Computed values

Formula; System; Functional; Remark; Total energy relative to the AbA BcB configuration [meV per unit cell]; Distance from the top atomic plane of the lower layer to the bottom atomic plane of the upper layer [Å]
0°-aligned MoSe2 homobilayer with a lateral offset midway between those of AbA BcB and AbA CaC stacking; +2% in-plane biaxial strain, sites labeled bottom to top, uppercase for anions and lowercase for cations; rev-vdW-DF2; "not checked against measurements; sensitive to the choice of valence shells"; 19.08; 3.243